| Crystal | Space group | Method | Remark | E_form [eV per atom] |
|---|---|---|---|---|
| ordered Hf₀.₅Zr₀.₅O₂ | P2₁ | RPBE | - | -3.48 |
| NaBBr₄ | Cmcm | r2SCAN | doubtful: it includes the strain energy of another functional's geometry | -1.07 |
| RuCo₂Cu | C2/m | LDA | not the ground state; doubtful: it includes the strain energy of another functional's geometry | 0.24 |
| TaCuIrCo | Pmmm | vdW-DF | doubtful: it includes the strain energy of another functional's geometry | -0.26 |